Calculated properties

Pt-site Lu in PtAg3 [Pm-3m] (1 in every 8 substituted) was studied in BEEF-vdW, where its reflectivity R(λ = 589 nm) equals 65.54 %, its optical constant n at 589 nm equals 1.769, its extinction coefficient at 589 nm equals 3.587, its optical constant n at 193 nm equals 1.147 and its extinction coefficient at 193 nm equals 1.390.

Cu2ZnSnSe4 [Fmm2] was studied in r2SCAN meta-GGA, where its reflectivity R(λ = 589 nm) equals 24.95 %, its optical constant n at 589 nm equals 2.808, its extinction coefficient at 589 nm equals 0.681, its optical constant n at 193 nm equals 2.307 and its extinction coefficient at 193 nm equals 1.999.

CdSe [P4_2/mnm] was studied in revTPSS (remark: doubtful: the k-mesh, or the interpolation on it, may be too coarse), where its reflectivity R(λ = 589 nm) equals 22.09 %, its optical constant n at 589 nm equals 2.729 and its extinction coefficient at 589 nm equals 0.325. In experiments on CdSe (P63mc), the refractive index is 2.45.

MgHfRhGa [F-43m] was studied in r2SCAN meta-GGA (remark: doubtful: the k-mesh, or the interpolation on it, may be too coarse), where its reflectivity R(λ = 589 nm) equals 37.60 %, its optical constant n at 589 nm equals 2.756 and its extinction coefficient at 589 nm equals 1.887.

Within r2SCAN meta-GGA, Mg2ZrAg2Ga2 [C2/m] is found to have a reflectivity R(λ = 589 nm) of 47.38 %, an optical constant n at 193 nm of 0.792 and an extinction coefficient at 193 nm of 1.803.

Within HSE12s, Ra2Na3AgSi2S8 [P2] is found to have a reflectivity R(λ = 589 nm) of 14.65 %, an optical constant n at 589 nm of 2.240, an extinction coefficient at 589 nm of 0.000, an optical constant n at 193 nm of 2.697 and an extinction coefficient at 193 nm of 1.539.

Within mBEEF, Ti2VSi2 [P4/mbm] is found to have a reflectivity R(λ = 589 nm) of 50.34 %, an optical constant n at 589 nm of 3.321, an extinction coefficient at 589 nm of 2.843, an optical constant n at 193 nm of 2.079 and an extinction coefficient at 193 nm of 2.155.

Within DFT-LDA, CoAg3Ti2Al2 [C222] is found to have a reflectivity R(λ = 589 nm) of 52.18 %, an optical constant n at 589 nm of 3.164, an extinction coefficient at 589 nm of 3.021, an optical constant n at 193 nm of 1.330 and an extinction coefficient at 193 nm of 2.185.

Within r²SCAN+rVV10, galena (PbS) [Fm-3m] is found to have a reflectivity R(λ = 589 nm) of 45.05 %, an optical constant n at 589 nm of 4.967, an extinction coefficient at 589 nm of 0.741, an optical constant n at 193 nm of 0.733 and an extinction coefficient at 193 nm of 1.683. In the lab, PbS (Fm-3m) shows a refractive index of 4.24 (at 1900 nm).

Within DFT (PBEsol), In3Ga3PAs5 [R3] is found to have a reflectivity R(λ = 589 nm) of 39.94 %, an optical constant n at 589 nm of 4.298, an extinction coefficient at 589 nm of 0.744, an optical constant n at 193 nm of 1.040 and an extinction coefficient at 193 nm of 2.405.

Within DFT (PBEsol), PdNi2AuIn6 [Pm] is found to have a reflectivity R(λ = 589 nm) of 59.73 %, an optical constant n at 589 nm of 3.457, an extinction coefficient at 589 nm of 3.804, an optical constant n at 193 nm of 0.945 and an extinction coefficient at 193 nm of 1.949.

Mg2GeO4 [I4_1/amd] was studied in MS-B86bl, where its reflectivity R(λ = 589 nm) equals 8.553 %, its optical constant n at 589 nm equals 1.827, its extinction coefficient at 589 nm equals 0.000, its optical constant n at 193 nm equals 1.962 and its extinction coefficient at 193 nm equals 0.311. When Mg2GeO4 (spinel, Fd-3m) is measured, the refractive index is 1.768 (at 589 nm).

ordered In0.5Al0.5Ag3 [P4/mmm] was studied in r2SCAN meta-GGA, where its reflectivity R(λ = 589 nm) equals 80.09 %, its extinction coefficient at 589 nm equals 4.079 and its extinction coefficient at 193 nm equals 1.470.

Within r²SCAN+rVV10, Sr2TaNbO6 [Fm-3m] is found to have a reflectivity R(λ = 589 nm) of 39.20 %, an optical constant n at 589 nm of 0.391, an extinction coefficient at 589 nm of 0.799, an optical constant n at 193 nm of 2.512 and an extinction coefficient at 193 nm of 0.826.

Within DFT (PBEsol), a neutral N-site vacancy in ordered Hf0.5Ti0.5N [I4_1/amd] (32-atom simulation cell) is found to have a reflectivity R(λ = 589 nm) of 70.67 %, an optical constant n at 589 nm of 0.973, an extinction coefficient at 589 nm of 3.062, an optical constant n at 193 nm of 2.295 and an extinction coefficient at 193 nm of 1.727.

CdHfO3 [R-3] was studied in HSE06+BSE, where its reflectivity R(λ = 589 nm) equals 13.90 % and its optical constant n at 589 nm equals 2.189.

Cu4AuSn [C2] was studied in r2SCAN meta-GGA, where its reflectivity R(λ = 589 nm) equals 71.14 %, its optical constant n at 589 nm equals 1.643, its extinction coefficient at 589 nm equals 3.973, its optical constant n at 193 nm equals 1.308 and its extinction coefficient at 193 nm equals 1.857.

Within DFT (PBEsol), Mg2CdY3PtCu2 [Amm2] is found to have a reflectivity R(λ = 589 nm) of 63.33 %, an optical constant n at 589 nm of 1.990, an extinction coefficient at 589 nm of 3.573, an optical constant n at 193 nm of 1.015 and an extinction coefficient at 193 nm of 1.846.

SrPbH6 [R-3] was studied in r2SCAN meta-GGA, where its reflectivity R(λ = 589 nm) equals 27.34 %, its optical constant n at 589 nm equals 3.116, its optical constant n at 193 nm equals 1.644 and its extinction coefficient at 193 nm equals 1.574.

Within r2SCAN meta-GGA, MgIn2CuAl3Ge2 [Amm2] is found to have a reflectivity R(λ = 589 nm) of 74.05 %, an optical constant n at 589 nm of 3.264, an extinction coefficient at 589 nm of 5.668, an optical constant n at 193 nm of 0.395 and an extinction coefficient at 193 nm of 2.269.

Within HSE06+BSE, La2VAsO8 [I-4m2] is found to have a reflectivity R(λ = 589 nm) of 11.01 % and an optical constant n at 589 nm of 1.993.

YCuMoWO8 [P1] was studied in r2SCAN meta-GGA (remark: doubtful: two programs disagree under PBEsol), where its reflectivity R(λ = 589 nm) equals 19.82 % and its extinction coefficient at 589 nm equals 0.948.

Neutral antisite Zr on the Mo sublattice in C15 ZrMo2 (24-atom simulation cell) was studied in MS-PBEl, where its reflectivity R(λ = 589 nm) equals 65.17 %, its optical constant n at 589 nm equals 4.037, its extinction coefficient at 589 nm equals 4.582, its optical constant n at 193 nm equals 1.094 and its extinction coefficient at 193 nm equals 2.853.

Within DFT (PBEsol), MoTlO4 [Cmmm] is found to have a reflectivity R(λ = 589 nm) of 21.22 %, an optical constant n at 589 nm of 2.658, an extinction coefficient at 589 nm of 0.339, an optical constant n at 193 nm of 1.832 and an extinction coefficient at 193 nm of 0.885.